{"compound": "TiPdS₂", "space_group": "P6̄m2", "method": "AM05", "volume [Å³/atom]": 17}
{"compound": "Cd₇Se₅Te₂", "space_group": "R3m", "method": "PET-OMat-S+D3(BJ) (machine-learned potential)", "second-order elastic constant C44 [GPa]": 10.74, "VRH Poisson's ratio": 0.373, "longitudinal sound velocity vl (polycrystalline) [km/s]": 3.367, "S-wave velocity of the polycrystalline material [km/s]": 1.515, "Debye temperature (elastic) [K]": 163.1}
{"compound": "CaHgNi₄", "space_group": "F4̄3m", "method": "GGA-PBEsol", "volume [Å³/atom]": 14}
{"compound": "ZnCdSn2P2As2", "space_group": "C2", "method": "r²SCAN", "lattice constant a [Å]": 8.296, "unit-cell parameter b [Å]": 11.73, "c lattice constant [Å]": 5.860, "mass density [g/cm3]": 5.133, "mean nearest-neighbor separation [Å]": 2.475, "β (conventional cell) [deg]": 134.6}
{"compound": "CaO", "space_group": "F4̄3m", "experimental value": "CaO (phase not stated): smallest direct gap 6.93 eV (85 K, from exciton states)", "method": "GGA-PBEsol", "remark": "doubtful: two programs disagree under PBEsol", "computed minimum direct band gap [eV]": 3.901}
{"compound": "CaAu₄Sb", "space_group": "F4̄3m", "method": "GGA-PBEsol", "volume [Å³/atom]": 20}
{"compound": "Au₂SnSSe₂", "space_group": "Cmc2₁", "method": "LDA", "computed band-gap energy [eV]": 0.9}
{"compound": "HfTaAg", "space_group": "P4/nmm", "method": "mBEEF", "D(E) averaged from about 0.2 eV below to about 0.2 eV above EF [states/eV per atom]": 0.767}
{"compound": "HfSn₃Zr₄N₂", "space_group": "Fmmm", "method": "MACE-MPA-0 (machine-learned potential)", "incompressibility [GPa]": 90}
{"compound": "RbRhO2", "space_group": "R-3m", "method": "LDA", "volume [Å³/atom]": 13}
{"compound": "Mo₂PdSi₃", "space_group": "Amm2", "system": "on the lattice of Mo2GeSi3", "method": "HSE", "D(E) averaged from about 0.2 eV below to about 0.2 eV above EF [states/eV per atom]": 0.490}
{"compound": "Ni2PtFe", "space_group": "P4/mmm", "method": "PET-OMat-S (machine-learned potential)", "volume [Å³/atom]": 12}